DFT results

[r2SCAN+rVV10] otherwise H-terminated Si(110), loss peak (mostly the Ge-H stretch of GeH bonded to Ge and two Si) in the infrared difference spectrum (after less before, reacting groups only, field normal to the surface, 20 cm-1 line width) of the step Cl* + H* → HCl(g) (at two bonded surface atoms (Ge-Cl and Ge-H)), lateral cell size 1.3 nm² (remark: not checked against measurements; this method's intensities are noisy on Si and Ge, and weak ones by twofold or more; the product may have lower forms): infrared intensity lost (per cell, as that of one line of the same height) = 12 km/mol